amorphous In-Ga oxide (In:Ga = 3:1), O atom (bonded to 4 In; 3.07 Å from the defect) at an O vacancy holding one H (charge +1; as H on metal; the missing O was bonded to 3 In and 1 Ga; nearest metals Ga at 1.8 Å, In at 2.2 Å, In at 2.3 Å, In at 2.8 Å and Ga at 3.4 Å)
functional: LAK on r²SCAN geometries
remark: such values missed their lab check; a learned potential made the glass
quadrupole coupling C_Q of ¹⁷O: -2.26 MHz

amorphous In-Ga-Zn oxide (In:Ga:Zn = 2:1:2), O atom (bonded to 2 In and 1 Ga at 1.82 to 2.18 Å), defect-free, quenched sample 6
functional: r²SCAN with semicore states
remark: such values missed their lab check; a learned potential made the glass
quadrupole coupling C_Q of ¹⁷O: 4.68 MHz

non-crystalline In-Ga oxide of metal composition In:Ga = 1:2, O atom (bonded to 3 Ga at 1.85 to 2.28 Å), melt-quench model no. 6, without defects
functional: LAK on r²SCAN geometries
remark: such values missed their lab check; a learned potential made the glass; the sign means little, as η is near 1
quadrupole coupling C_Q of ¹⁷O: -4.62 MHz

non-crystalline In–Ga–Zn oxide with [In]:[Ga]:[Zn] = 2:3:1, O atom (bonded to 2 Ga and 1 Zn; 3.40 Å from the defect) at an O vacancy (charge 0; the missing O was bonded to 3 In and 1 Ga; nearest metals In at 1.7 Å, In at 2.3 Å, Ga at 2.5 Å, Ga at 2.8 Å and In at 2.8 Å)
functional: r²SCAN
remark: such values missed their lab check; a learned potential made the glass
quadrupole coupling C_Q of ¹⁷O: 5.46 MHz
field-gradient asymmetry η: 0.69